[r²SCAN] Ba2MgAsP in Cmc21: refractive indices for light polarised (along a) = 2.809, refractive indices for light polarised (along b) = 2.730, refractive indices for light polarised (along c) = 2.842
[r²SCAN] monoclinic SrTa2V2O11 in Cm: refractive indices for light polarised (at θ = 1° from z and φ = 180° from x) = 1.951, refractive indices for light polarised (at θ = 89° from z and φ = 0° from x) = 2.087, refractive indices for light polarised (along b) = 2.090
[r²SCAN] trigonal Mg2TeS in P3m1: refractive indices for light polarised (across c) = 2.116, refractive indices for light polarised (along c) = 2.132
[r²SCAN] triclinic selenium disulfide in P1: refractive indices for light polarised (at θ = 88° from z and φ = 174° from x) = 2.053, refractive indices for light polarised (at θ = 88° from z and φ = −96° from x) = 2.307, refractive indices for light polarised (at θ = 3° from z and φ = 40° from x) = 2.448